Calculated properties

| Formula | Space group | Case | Functional | Remark | Result |
|---|---|---|---|---|---|
| AsAu3SSe3 | Cm | - | HSE06 | - | calculated band gap 0.00 eV |
| LuN2V | P63/mmc | constrained to the LuNbN2 lattice | PET-OMAD-S (machine-learned potential) | - | shear modulus (Hill average) 128.8 GPa; Young's modulus (Hill average) 303.7 GPa; elastic constant C11 354.6 GPa; elastic constant C12 73.57 GPa; elastic constant C13 41.46 GPa; elastic constant C33 398.2 GPa |
| B4CCl6O | R3m | applied [0001]–[11-20] shear of +1.5% | r²SCAN+D3(BJ) | doubtful: the result may have an error that comes from the set-up or the analysis | hole mass (harmonic mean over directions) 6.172 m_e |
| CaCuLaS3 | Cmcm | - | BEEF-vdW | - | volume 23.0 Å³/atom |
| C2TiV2 | R-3m | - | LDA | - | density of states within about 0.2 eV of the Fermi level 0.370 states/eV per atom |
| Co2Lu4NiZn | R-3m | - | SevenNet-l3i5 (machine-learned potential) | - | shear modulus (Hill average) 27.74 GPa; Young's modulus (Hill average) 75.98 GPa; elastic constant C11 132.3 GPa; elastic constant C12 82.33 GPa; elastic constant C13 80.20 GPa; elastic constant C33 123.6 GPa |
| C3ClN | P21/m | at 3 GPa | LDA | - | hole mass (harmonic mean over directions) 1.228 m_e |
| HfS6Zr2 | P-31m | - | rev-vdW-DF2 | - | elastic constant C33 40.20 GPa; elastic constant C44 11.21 GPa; Poisson's ratio (Hill average) 0.215 |
| LaMn2NSi | Cmcm | uniaxially strained by -0.75% along [100] | PET-OMat-S (machine-learned potential) | - | volume 14.7 Å³/atom |
| Hg3Se3Te4Zn4 | R3m | - | r2SCAN | - | energy of formation -0.42 eV/atom |
| Cu2GaGe3Sr2 | Amm2 | - | optB88-vdW | - | volume 21.9 Å³/atom |
| AgInPb5 | P4/mmm | - | HSE06 | - | calculated band gap 0.00 eV |